Compound  Space group  Case  Functional  Remark  Result
clean Cu2O(111) surface  -  surface Cu atom (bonded to O, and to C, O and Mo of the adsorbate; 0.7 Å below the adsorbate-free surface's top heavy atom) beside intact adsorbed Mo(CO)6, surface coverage 0.81 nm⁻²  r²SCAN on r²SCAN+rVV10 geometries  another termination may be more stable; the surface is metastable, as it has a lower form; partly dissociated, with a bond stretched by over 18%; includes a rearrangement of the slab; a bond of the surface opens  Bader atomic charge q(Cu) in the electronic ground state 0.45 e; final-state Bader charge of Cu, including the core-hole charge 0.95 e
sinoite (disilicon dinitride oxide)  -  N-on-O antisite defect next to C substituting for N, charge +1, spin 1/2, about C1 symmetry, nucleus: Si with 1 O at 1.64 Å, 2 N at 1.70 to 1.71 Å and 1 C at 2.02 Å, 3.15 Å from the atom with the most spin  DFT-HSE06  the isotropic part lacks core polarization  isotropic ²⁹Si hyperfine parameter A_iso -70.8 MHz; A_dip(²⁹Si) (A∥ = A_iso + 2A_dip) -10.1 MHz
Cu (copper)  No. 225  ordered As-for-Cu substitution (1 per 16 Cu sites), neutral Im-3m Cu15As cell  DFT-r2SCAN  -  average lattice parameter a referred to the host unit cell 3.604 Å
interstitial H in amorphous Sn-Zn oxide (Sn:Zn = 1:1)  -  155-atom sample no. 3, Fermi level at the conduction band minimum, against ½H2  HSE06 (relaxed in HSE06)  a learned potential made the glass; not checked against measurements; includes a lasting rearrangement of the glass  defect formation energy at the lowest-energy site (q = -1, OH beside two trapped electrons) -0.56 eV
extra Ge atom in amorphous sp²-bonded BN  -  Fermi level at the middle of the band gap  HSE06 on r²SCAN geometries  not checked against measurements; the glass is a bond-switching model; no lower charge was tried; the guest binds to a flaw of the glass in some cells  q of the most stable charge state 0.00 e
wurtzite aluminium nitride  No. 186  Ti substituting for Al next to Sc substituting for Al, charge 0, spin 1/2, about Cs symmetry, nucleus: Al with 4 N at 1.85 to 1.90 Å, 3.19 Å from the atom with the most spin, mean of 2 alike  PBEsol on HSE06 geometries  the isotropic part lacks core polarization  isotropic hyperfine parameter a for ²⁷Al 5.53 MHz; ²⁷Al dipolar hyperfine coupling b (A∥ = a_iso + 2b) 0.89 MHz
Al3Hf  No. 139  freestanding 2.88-nm-thick (001)-oriented thin film, D022-ordered, 13-monolayer slab, Al termination at both surfaces, T = 300 K, current parallel to [010]  RPBE on rescaled r²SCAN geometries  not checked against measurements  ballistic conductance per unit width for a Fermi level shift of -0.2 eV 16.0 G₀/nm; ballistic conductance per unit width for a Fermi level shift of -0.1 eV 16.3 G₀/nm; ballistic conductance per unit width for a Fermi level shift of +0.1 eV 15.9 G₀/nm; ballistic conductance per unit width for a Fermi level shift of +0.2 eV 15.9 G₀/nm
interstitial H near the interface of Si4O5N2 on Si(001)  -  1.3 Å into the Si from interface 1, bonded to 1 N at charge +1, bonded to 1 Si at charge -1  DFT-HSE06  one site in one model; one charge is only metastable; its rebonding leaves an atom further out short of a bond; its depth differs with its charge; this method missed its lab check; includes rebonding  vertical CTL (0 → +1) referenced to the Si VBM -0.07 eV; energy gained by relaxing the defect in charge state +1 from the geometry of charge state 0 1.58 eV; mass-weighted atomic displacement on charge capture or emission, ΔQ (+1/0) 7.2 amu^½ Å
SiC (carborundum)  No. 186  nitrogen on the silicon sublattice at the Si core of a vacancy-type Frank partial, 4H polytype, b = 1/4[0001], u = ⟨11-20⟩, stacking-fault plane (0001), lowest-energy core model found, linear defect density 1 per 12.3 Å  DFT-r2SCAN  -  nearest-neighbor distance of N at the dislocation core, charge state +1 1.72 Å; Löwdin charge on N at the dislocation core in charge state +1 -0.96 e; distance from the dislocation core center to the most stable site, q = +1 1.8 Å; excess Voronoi cell volume in the defect-free core at its preferred segregation site (charge state +1) 11.2 %
ZrO2:La (Pca2₁, 6.25% cation-site substitution, 1.56% of O sites vacant for charge balance)  -  epitaxially strained to the (001) plane of the polar phase at -2% biaxial strain, in its own lowest-energy orientation, single Zr30La2O63 SQS  HSE06 on r²SCAN+rVV10 geometries  not checked against measurements  energy relative to the polar orthorhombic Pca2_1 film -21.2 meV per formula unit
amorphous ternary oxide containing indium and gallium in a mole ratio of 2 to 1  -  O atom (bonded to 3 In and 2 Ga at 2.06 to 2.54 Å), melt-quench model no. 3, without defects  DFT-r2SCAN  such values missed their lab check; a learned potential made the glass  nuclear quadrupole coupling constant C_Q of ¹⁷O -2.47 MHz; electric field gradient asymmetry parameter 0.82
anatase TiO2 with 4 Ti replaced by V and 1 Ti vacancy per 12 f.u.  -  lowest-energy config. found, stress σ = 0, s.g. P1  r²SCAN+rVV10  not checked against measurements  smallest lattice constant 3.754 Å; length of the second-longest cell vector 3.776 Å; largest lattice constant 9.296 Å; V per formula unit 32.94 Å^3; maximum displacement from an ideal lattice site 0.38 Å
H-covered Ge(110) with one adatom bound to each topmost Ge  -  etch step (*Ge)(*GeH)GeCl2 + HCl(g) → (*Ge)GeCl3 + *GeH2 (HCl breaking the Ge-Ge chain bond; once the site has reacted with 1 HCl), cell area 1.36 nm²  r²SCAN+rVV10  not checked against measurements  energy of adsorption before reaction (negative = favourable) -0.30 eV; reaction energy at the most favourable site found (product relative to separated reactants) 0.66 eV
C on Si's site near the interface of SiO2 on 4H-SiC(11-20)  -  2.0 Å into the amorphous SiO2 from interface 2, at a site bonded to 1 C + 3 O, Fermi level at the VBM of 4H-SiC, against graphite and Si  DFT-HSE06  one site in one model; not checked against measurements  defect formation energy in charge state +1 5.34 eV; defect formation energy in charge state 0 6.48 eV
freestanding ZrO2 membrane with (101) faces and 8 cation layers, derived from the polar oIII polymorph (Pca2_1)  -  c as the polar axis, 1 surface oxygen exchanged one-for-one for NH on each side per 37 Å² cell  r²SCAN+rVV10  not checked against measurements; it may have no barrier to the lower form; only metastable  average bond length of OH coordinated to 2 cations on the negatively polarized surface 2.25 Å; mean q_Bader of OH bound to 2 cations (P− surface) -0.72 e
wurtzite-type Zn0.67Mg0.33O containing Si at 4.17% of cation sites and charge-balancing cation vacancies at 4.17% of cation sites  -  fully relaxed, single Zn28Mg16Si2O48 SQS  r²SCAN+rVV10  this method missed its lab check  ion-clamped dielectric constant perpendicular to c 3.51; extraordinary component of the high-frequency dielectric tensor, E ∥ c 3.57
(NO)_Se in free-standing monolayer InSe  -  -  rev-vdW-DF2  a lower bound, as the guest's own compounds aren't counted; not checked against measurements  E_f (q = 0), In-rich, μ_N from N2 gas and μ_O from O2 gas 0.13 eV; E_f (q = 0), Se-rich, μ_N from N2 gas and μ_O from O2 gas 1.02 eV
wurtzite gallium mononitride  -  Mn substituting for Ga next to Be substituting for Ga, charge +1, spin 1, about Cs symmetry, nucleus: Ga with 4 N at 1.92 to 2.02 Å, 3.16 Å from the atom with the most spin, mean of 2 alike  DFT-HSE06  the isotropic part lacks core polarization  principal value of A(⁶⁹Ga) closest to zero 34.1 MHz; intermediate-magnitude principal value of the ⁶⁹Ga hyperfine tensor 34.3 MHz; ⁶⁹Ga A-tensor eigenvalue of largest magnitude 40.0 MHz
normal Si–Si bond in the vicinity of the Si(001)-SiO2 interface (model no. 3)  -  1.6 Å into the Si from interface 1, total charge 0, reaction: Si-Si + NH3 → Si-NH2 + H-Si  r²SCAN+rVV10  one path at one site in one model; not checked against measurements  energy of the reaction-path starting point relative to the neutral site and NH3 at infinite separation -0.30 eV; EFS relative to neutral site + NH3(g) 0.77 eV
GeCl4 on H-terminated Si(111), all top-layer Si dangling bonds capped by H  -  adsorbed without dissociation, 0.87/nm²  HSE06-D3//r²SCAN+rVV10  not checked against measurements  ΔE_ads (negative means binding) -0.43 eV
silanol-terminated SiO2 (α-cristobalite, (101) face) with 4.9 single ≡Si–OH sites per nm²  -  C atom (in C5CrO5; bonded to O and Cr; C-O 1.15 Å, C-Cr 1.89 Å; one of 4 alike) of the adsorbed product of the step Cr(CO)6 → Cr(CO)5* + CO, surface coverage 0.61 nm⁻²  HSE06 ΔSCF on r²SCAN+rVV10 geometries  not checked against measurements; the product may have lower forms; less sure, as electrons probably drifted into a level that the hole pulls down  XPS chemical shift of C 1s vs. C bonded to O and Cr in the free Cr(CO)6 molecule -1.18 eV
alpha-aluminum(III) oxide  No. 167  Y substituting for Al next to La substituting for Al, q = +1, S = 1/2, approximately C1 symmetry  r²SCAN on HSE06 geometries  -  net unpaired spin on all aluminum atoms combined -0.01 electrons; net unpaired spin on all lanthanum atoms combined 0.04 electrons; net unpaired spin on all oxygen atoms combined 0.98 electrons; net unpaired spin on all yttrium atoms combined -0.01 electrons
vapor-phase conversion of Ta(CH3)2F3 and Al(CH3)3 into Ta(CH3)3F2 and Al(CH3)2F by exchange of ligands  -  -  ωB97X-D3(BJ)  -  r(Ta–F) of the reacting bond in the first reactant 1.89 Å; MBO(Ta–F) for the reacting bond in the first reactant 1.02; Hirshfeld atomic charge on tantalum in reactant 1 0.86 e; length of the reacting Al–C bond in the second reactant 1.96 Å; Al–C Mayer bond order in the second reactant (reacting bond) 1.05; Hirshfeld charge on Al in the second reactant 0.59 e
bare RuAl(110)  -  ordered monolayer of the carboxylic acid C12H24O3 (R-COOH → RCOO* + ½ H2, R = 11-hydroxyundecyl), 3.99 molecules per nm², 1 per cell  r²SCAN+rVV10 on rev-vdW-DF2 geometries  this kind of calculation missed its lab check; r2SCAN+rVV10's magnetism here may be an artefact; such changes were mostly too negative  Φ_coated − Φ_uncoated -1.09 eV